Computed values

1. La3Mg3Ga8 [Immm]: DFT (r2SCAN) width of the hyperbolic region 0.00 eV, avg. Im ε_inter for λ from 800 to 2500 nm 43